PBEsol predicts that InGaAsSb (space group I212121) has a softest optical mode frequency at q = 0 (negative if unstable) of 47.78 cm⁻¹, a directionally averaged lattice thermal conductivity κL at 300 K of 9.658 W m⁻¹ K⁻¹ and an average lattice thermal conductivity of the isotopically pure crystal at 300 K of 9.706 W m⁻¹ K⁻¹.